compound & space group & method & remark & result \\
\hline
HfSe & P6$_{3}$/mmc & DFT-HSE06 & doubtful & density of states within about 0.2 eV of the Fermi level 0.197 states/eV per atom; mean Fermi velocity 6.192 10⁵ m/s \\
Au$_{3}$Si & P6$_{3}$/mmc & r²SCAN+SOC & - & volume 17.3 Å³/atom \\
SnPb3Ge4 & P3m1 & DFT (LDA) & without LO-TO splitting & highest zone-center phonon frequency 250 cm-1 \\
La$_{3}$LuSe$_{4}$F$_{4}$ & Imm2 & DFT-HSE06 & - & theoretical band gap 3.48 eV \\